First-principles data

compound & symmetry & system & theory & remark & result \\
\hline
a single Mn adatom on monolayer WS2 & - & - & HSE06+D3(BJ)//r²SCAN+rVV10 & the same calculation in r2SCAN+rVV10 missed its lab check on metal adatoms; functionals disagree on its spin & adsorption energy from the free atom (negative if bound) -0.442 eV \\
elementary step HCOOH* → HCOO* + H* on (CH₃)₃CN-covered Mo(321) with 3.0 preadsorbed (CH₃)₃CN per nm² & - & in-plane cell area 1.67 nm² & rev-vdW-DF2 & not checked against measurements; the layer rearranges into a lower form than its reference; the layer rearranges into a higher form than its reference, and a lower one may exist; the layer has a lower arrangement that the search missed; the search may have missed a lower arrangement of the layer & reaction energy (each species adsorbed separately) -1.70 eV \\
cleavage of the Si–O bond by H₃PO₄ in water for the Si(OH)₂F-OSiH₃ cluster model of SiO₂ & - & associative pathway, 6 additional explicit waters, etchant concentration 1 mol/L & r²SCAN-D4/SMD//B3LYP-D4 & this method missed its lab check; the change with temperature is unreliable & log10 of the Eyring rate per bond in s⁻¹ (80 °C, 1 mol/L of etchant) 2.8; log10 of the Eyring rate per bond in s⁻¹ (160 °C, 1 mol/L of etchant) 2.6 \\
hafnon (hafnium silicate) & - & N interstitial migration, path: the lowest for long-range travel, charge +3 & GGA-PBEsol & not checked against measurements & migration barrier 2.30 eV; migration volume (positive if pressure raises the barrier) 1.7 Å³; slope of the migration barrier with tensile biaxial strain in the (001) plane 21 meV/%; slope of the migration barrier with tensile strain under uniaxial stress along [100] (minimum over orientations) -25 meV/%; slope of the migration barrier with tensile strain under uniaxial stress along [100] (maximum over orientations) 45 meV/% \\
amorphous In-Ga mixed oxide with a molar In-to-Ga ratio of 1:2 & - & O atom (bonded to 1 In and 2 Ga at 1.82 to 2.30 Å), defect-free quenched configuration #3 & LAK on r²SCAN geometries & such values missed their lab check; a learned potential made the glass & quadrupole coupling C_Q of ¹⁷O 2.29 MHz \\
silicon-rich hydrogenated amorphous silicon nitride (SiN:H) with 13% H (modelled as Si52N56H16) & - & reaction Si-H + HCl → Si-Cl + H2 of one molecule with one Si-H bond, at one 1.49 Å bond picked as typical, with the attacked Si bonded to 1 H, 1 N and 2 Si, and the leaving H to 1 Si & transition-state theory on r²SCAN+rVV10 & not checked against measurements; the glass is a bond-switching model; no tunnelling or back reaction & log10 of the prefactor in s⁻¹ (including the zero-point term, 25 °C) 12.9; log10 of the rate constant in s⁻¹ (once the molecule is beside the bond, 400 °C) 1.8; log10 of the rate per bond in s⁻¹ (in equilibrium with the gas at 1 bar, 400 °C) -4.9; log10 of the prefactor in s⁻¹ (including the zero-point term, 400 °C) 12.8; log10 of the rate constant in s⁻¹ (once the molecule is beside the bond, 900 °C) 6.5; log10 of the rate per bond in s⁻¹ (in equilibrium with the gas at 1 bar, 900 °C) -0.3 \\
α-cristobalite SiO₂(101) surface with 4.9 single silanol groups/nm² & - & reaction In-O-H* + SiMe3(NMe2) → In-O-SiMe3* + HNMe2 (next cycle's ligand exchange; following O-H* + InMe3 → O-InMe2* + CH4 and then O-InMe2* + H2O → O-InMe(OH)* + CH4 and then O-InMe(OH)* + H2O → O-In(OH)2* + CH4; the grafted In is bonded to one O and one OH of the surface), in-plane supercell area of 1.63 nm² & r²SCAN+rVV10 & this method missed its lab check on barriers; a higher saddle may lie on the way; a lower path may exist; the saddle covers only a later part of the step; the starting surface has a lower form & activation barrier (from the adsorbed state) 0.63 eV; transition-state energy (relative to the separated reactants) -0.28 eV; overall barrier (largest rise from any state to a later one, desorption included) 0.87 eV \\
unsupported 6-cation-layer HfO₂ (001) slab cleaved from the tetragonal P42/nmc phase & - & top and bottom surfaces each with 2 O swapped for as many NH per 25 Å², Miller indices of the 3.6 × 3.6 × 5.2 Å cell & r²SCAN+rVV10 & not checked against measurements; the bare film is only metastable; it may have no barrier to the lower form; only metastable & energy change from the bare film (per O replaced by NH, taking up NH3 and giving off H2O, negative if favorable) 1.087 eV \\
amorphous Si-O-C network in which 9% of the atoms are C and none are H (model stoichiometry Si₄₂C₁₀O₆₄) & - & reaction Si-C + HBr → Si-Br + H-C of one molecule with one Si-C bond, for the bond with the lowest-lying transition state identified & PBE0-D3(BJ) on r²SCAN+rVV10 geometries & barely checked against measurements; the glass is a bond-switching model; probably about 0.2 eV too low, to judge by coupled cluster on molecules; the molecule may have easier ways to react & activation barrier (from the molecule's lowest state beside the bond) 1.39 eV \\
one tungsten adatom on a 1×1 commensurate molybdenum overlayer two atomic layers thick on Ru(0001) & - & - & r²SCAN+rVV10 & the adatom is partly embedded, or the surface buckles under it; the added element's arrangement is assumed & distance to the nearest Mo atom (at its lowest site) 2.41 Å; height above the clean surface's outermost atom (at its lowest site) 1.77 Å; Bader charge (at its lowest site) -0.11 e; magnitude of its Hirshfeld spin moment (at its lowest site) 0.00 μB \\
molybdenite (molybdenum disulfide) & P6₃/mmc, no. 194 & N_S-Nb_Mo, 2H polytype, at the measured lattice, charge 0, atom: Nb with 1 N at 2.02 Å and 5 S at 2.46 to 2.49 Å, part of the defect & r²SCAN ΔSCF & such values missed their lab check, which had only other elements & core-level Nb 3d binding-energy shift (relative to Nb on Mo's site at charge -1) 0.43 eV; initial-state part of the Nb 3d shift (relative to Nb on Mo's site at charge -1) 0.46 eV; final-state (screening) part of the Nb 3d shift (relative to Nb on Mo's site at charge -1) -0.03 eV \\
SiO₂/4H-SiC(112̄0) interface with one nearby C atom replaced by Si & - & 4-fold Si-coordinated site in 4H-SiC, 6.8 Å away from interface 1 & HSE & one site in one model; this method missed its lab check & isotropic Si-29 hyperfine coupling of the atom with the most spin (charge state +1) -3.8 MHz \\